formula, space group, case, theory, remark, energy relative to the Pm-3m structure [meV/atom]
yttrium orthoaluminate, R3̄c, -, DFT (PBE), doubtful, -115.2
tetragonal PbTiO3, P4mm, -, HSE06 hybrid DFT, doubtful: it includes the strain energy of another functional's geometry, -32.77
Sn, Imma, -, WC, doubtful: it includes the strain energy of another functional's geometry, -58.04
silicon-II, -, -, DFT-LDA, doubtful: it includes the strain energy of another functional's geometry, -70.76
CsPbBr3, Amm2, -, MACE-MPA-0 (machine-learned potential), -, -12.86
rhombohedral barium titanate, -, -, RPBE, -, -24.08
PbZrO3, Amm2, -, vdW-DF-cx, -, -21.55
Ni3Fe, Fm-3m, -, SevenNet-l3i5 (machine-learned potential), -, 86.80
ilmenite-type sodium niobate, R3̄, -, DFT-LDA, doubtful: it includes the strain energy of another functional's geometry, -17.72
antimony, R3̄m, P21/m before relaxation, PBEsol+D3(BJ), doubtful: it includes the strain energy of another functional's geometry, 9.76
germanium, -, -, AM05, doubtful: it includes the strain energy of another functional's geometry, -205.7
CsPbCl3, I4/mcm, -, optB86b-vdW, doubtful: it includes the strain energy of another functional's geometry, -14.42
tetragonal perovskite strontium stannate, -, -, rigid-ion Morse (force field), -, -3.71
Na3SI, R3m, -, PET-OMat-S (machine-learned potential), -, -0.02
sulfur, P3₁21, -, r2SCAN+rVV10, -, -572.9
Bi, Im-3m, -, r2SCAN meta-GGA, doubtful: it includes the strain energy of another functional's geometry, 148.6